When SrCaBr₄ [#65] is calculated with r2SCAN, the static dielectric constant ε0 is 6.8. When In₃BO₃ [#176] is calculated with MACE-MPA-0+D3(BJ) (machine-learned potential) (remark: doubtful: it relaxed to a cell whose proportions differ from the given one's by over 8%), the V/N is 17.1 Å^3/atom. We ran r2SCAN on Ba3In2O6 [I4/mmm] (+2% uniaxial strain along [110]) and found that its static dielectric constant ε0 is 24.3. When Ni₃Pd₃In₂Sn₄ [#44] is calculated with rMS-RPBEl (remark: doubtful: it includes the strain energy of another functional's geometry), the formation energy from the elements is -0.39 eV/atom. We ran r2SCAN on CsLuO2 [P63/mmc] and found that its electron effective mass is 0.44 m₀. We ran r2SCAN on InAl₄As₄Sb [#44] and found that its electron effective mass is 0.19 m₀. We ran r2SCAN on Pb₆SSe₅ [#12] ((100) plane strained biaxially by +0.5%) and found that its total energy per atom referenced to zero strain is 0.328 meV atom⁻¹ and its half-trace of the in-plane stress tensor (compression negative) is 0.367 GPa. We ran r2SCAN on KSr₂AsO [#123] and found that its orientationally averaged effective hole mass (harmonic average) is 0.339 m₀.